DFT results

Formula, Symmetry, System, Functional, Result
TaV2SiC4, P3m1, +1% biaxial strain in the (10-10) plane, GGA-PBEsol, frequency of the lowest Γ-point optical mode (negative values denote imaginary frequencies) 72.42 cm^-1
Hf3CO2, Immm, -2% biaxial strain in the (001) plane, r²SCAN, frequency of the lowest Γ-point optical mode (negative values denote imaginary frequencies) 106.0 cm^-1
SnPAsO₆, P312, -, HISS, frequency of the lowest Γ-point optical mode (negative values denote imaginary frequencies) -57.17 cm^-1
CaZnGa, P6₃/mmc, at a pressure of 0.5 GPa, r²SCAN, frequency of the lowest Γ-point optical mode (negative values denote imaginary frequencies) 48.14 cm^-1
TiAgZnAl, Pmmm, -, r²SCAN, frequency of the lowest Γ-point optical mode (negative values denote imaginary frequencies) 108.4 cm^-1
Ni₃Ag, Pm3̄m, -, GGA-PBEsol, frequency of the lowest Γ-point optical mode (negative values denote imaginary frequencies) 145.0 cm^-1
NaLiCdSiS₂Se₂, P1, -, GGA-PBEsol, frequency of the lowest Γ-point optical mode (negative values denote imaginary frequencies) 54.20 cm^-1; ⟨ε∞⟩ 5.147; zero-frequency electronic refractive index (directional average) 2.269
BiO₂ (bismuth dioxide), C2/c, -2.4% uniaxial deformation along [100], LDA, frequency of the lowest Γ-point optical mode (negative values denote imaginary frequencies) 61.05 cm^-1
Ba2CaWO6, C2/m, -2% uniaxial strain along [001], r²SCAN, frequency of the lowest Γ-point optical mode (negative values denote imaginary frequencies) -50.90 cm^-1; ⟨ε∞⟩ 4.185; zero-frequency electronic refractive index (directional average) 2.046
MgCu2Al3, P4/mmm, -, GGA-PBEsol, frequency of the lowest Γ-point optical mode (negative values denote imaginary frequencies) 84.79 cm^-1; phonon resistivity ρph perpendicular to c at T = 300 K 6.111 uOhm cm; e-ph resistivity at 300 K (I ∥ c) 8.798 uOhm cm; electron-phonon coupling constant λ 0.331; conduction-electron mean free path at 300 K 14.53 nm
MgZrZn₂, Amm2, -, GGA-PBEsol, frequency of the lowest Γ-point optical mode (negative values denote imaginary frequencies) 98.90 cm^-1; electron-phonon coupling constant λ 0.630; conduction-electron mean free path at 300 K 3.682 nm
In₃RhGa₂, Immm, -, HSE, frequency of the lowest Γ-point optical mode (negative values denote imaginary frequencies) 30.37 cm^-1